{"formula": "the first intermediate in the aqueous cleavage of the Si-Ge bond of Si(OH)-Ge at a corner of a ten-atom cage cut from silicon and capped with H, as on a (111) face, with Si elsewhere (a cluster model of SiGe) by HF", "case": "3 further explicit waters, etchant at 1 mol/L, associative path; at this point: adduct", "xc": "ωB97M-V/SMD//B3LYP-D4", "Wiberg bond index of the Si–Ge bond to the leaving group": 0.65, "partial charge on the central Si from IAO population analysis [e]": 0.87, "q_IAO(leaving Ge) [e]": -0.18, "WBI(Si–F, new bond)": 0.39}